First-principles data

formula	symmetry	system	method	result
orthorhombic Zn$_{3}$Hg$_{2}$S$_{4}$Se	Imm2	-	LDA	formation energy -0.58 eV per atom
cubic YK$_{2}$O$_{6}$I	Fm$\bar{3}$m	under biaxial strain of +1% in the (001) plane	LDA	calculated band gap 1.17 eV
trigonal Zn$_{3}$CdS$_{2}$Se$_{2}$	P3m1	-	PET-OMAD-S (machine-learned potential)	bulk modulus 64 GPa
tetragonal HfYSb	P4/nmm	-	optB88-vdW	volume 25.0 Å³ per atom